Computed values

HSE06+D3(BJ) gives HfSnS2Se2 in Cm (remark: doubtful) a computed smallest direct gap of 1.075 eV.
HISS predicts that Sc3Ir2Tl in P4/mmm has a volume of 18.8 Å³ per atom.
DFT (r2SCAN) predicts that AuCuIn4 in P4/mmm (-0.5% biaxial strain in the (110) plane) has a volume of 22.2 Å³ per atom.
PET-OMat-S+D3(BJ) (machine-learned potential) predicts that Ba4Bi2O in I4mm has a volume of 37.4 Å³ per atom.
PET-OMAD-S (machine-learned potential) gives ordered Sn0.5Ge0.5As in I-42d (remark: doubtful: it relaxed to a cell whose proportions differ from the given one's by over 8%) an elastic constant C11 of 95.89 GPa, an elastic constant C12 of 64.07 GPa, an elastic constant C13 of 19.81 GPa, an elastic constant C33 of 36.79 GPa and an elastic constant C44 of 6.02 GPa.
DFT (r2SCAN) gives Sr4O3 in P-43m a volume of 26.4 Å³ per atom.
DFT-PBEsol predicts that GePtO4 in P2/m has a formation energy of -1.13 eV per atom.
BEEF-vdW gives Sc2TeS in R3m (+2% biaxial strain in the (11-20) plane, other dimensions held) a mean Fermi velocity of 2.517 10⁵ m/s, an energy relative to the unstrained cell of 9.270 meV/atom and a mean in-plane stress, positive in tension of 3.419 GPa.
DFT-PBEsol predicts that half-Heusler LiZnAs (remark: doubtful) has a mean electronic relative permittivity of 12.66 and a long-wavelength refractive index (mean over directions) of 3.558.
OFR2 gives Y2Pt3Si in R-3m a formation energy of -1.14 eV per atom.
DFT (r2SCAN) predicts that GeCu in P63/mmc has a resistivity times mean free path, ρλ (along c) of 8.818 10⁻¹⁶ Ω m².
DFT-PBEsol predicts that RhCu2Zn4 in I4/mmm (lattice fixed to that of RhPt2Zn4) has a density of states within about 0.2 eV of the Fermi level of 0.321 states/eV per atom.
MGGAC gives ZrGe2 in Fddd a density of states within about 0.2 eV of the Fermi level of 0.310 states/eV per atom.
DFT-PBEsol predicts that In4Al4PAs7 in R3m has a hole mass (harmonic mean over directions) of 0.153 m_e.
DFT (LDA) gives CuAlGe in F-43m a computed band gap of 0.00 eV.
hybrid DFT (HSE06) predicts that TlScCdF6 in P312 has a density of 4.567 g/cm³, a mean distance to the nearest neighbour of 2.146 Å, a lattice constant a of 5.829 Å and a mean distance from the Tl site to its 6 nearest neighbours of 2.879 Å.
DFT (LDA) predicts that ordered ZnSe0.5Te0.5 in P-4m2 (uniaxial strain ∥ [001]: +0.5%) has a volume of 24.0 Å³ per atom.
DFT-PBEsol predicts that Al3N2As in I-4m2 (on the lattice of Ga3N2As) (remark: doubtful) has a Drude plasma energy (mean over directions) of 2.119 eV, a Drude plasma energy (in the basal plane) of 2.434 eV and a resistivity times mean free path, ρλ (along c) of 142.2 10⁻¹⁶ Ω m².
PET-OMat-S (machine-learned potential) predicts that MgVFe4 in F-43m has a bulk modulus of 95 GPa.
r²SCAN+SOC gives Zr4CuPdAs6 in I-42m a density of states within about 0.4 eV of the Fermi level of 0.377 states/eV per atom.
DD-RSH-CAM predicts that LaYTa2O8 in P2 (biaxially strained by +2.4% in the (001) plane, cell otherwise fixed) has a computed smallest direct gap of 7.070 eV.
r²SCAN+SOC predicts that WRu3 in Pmm2 has a density of states within about 0.2 eV of the Fermi level of 0.831 states/eV per atom, a mean Fermi velocity of 4.506 10⁵ m/s and an energy relative to the P63/mmc structure of 39.90 meV/atom.
DFT-PBEsol gives LaY2Ga in P4/mmm a volume of 27.3 Å³ per atom.
DFT (r2SCAN) predicts that Ta2AlCo5 in C222 (uniaxial strain ∥ [100]: +1.2%) has a density of states within about 0.2 eV of the Fermi level of 0.546 states/eV per atom, a spin polarisation near the Fermi level of -38.61 %, a largest spin moment on one atom of 1.580 μB, an energy relative to the unstrained cell of 1.203 meV/atom and a uniaxial stress, positive in tension of 2.830 GPa.